First-principles data

When PbLa2Sb2Te2Se (P4/nmm) is calculated with DFT-PBEsol, the formation enthalpy is -1.11 eV atom⁻¹.